DFT results

Q: What does rev-vdW-DF2 give for the surface reaction Mo(NH3)Br4(ads) → Mo(HBr)(NH2)Br3(ads) on Mo/N-terminated β-Mo2N(001) (remark: this method missed its lab check)?
A: The activation barrier from the adsorbed reactant is 1.42 eV.

Q: What does RPBE//rev-vdW-DF2 give for the dissociation of adsorbed C2 into 2 C adatoms on Rh(211)?
A: The activation barrier from the adsorbed reactant is 1.40 eV.